Computed values

At the PBE level, SnGe2O6 (space group C2, monoclinic) (remark: doubtful: the cell and its end members may not have kept one structure) shows an alloy formation enthalpy from the R32 parent compounds GeO2 and SnO2 of -4.461 meV per atom.